DFT results

At the PBEsol level, orthorhombic WLa<sub>2</sub>O<sub>6</sub> (P2<sub>1</sub>2<sub>1</sub>2<sub>1</sub>, orthorhombic) shows a computed band gap E<sub>g</sub> of 3.33 eV.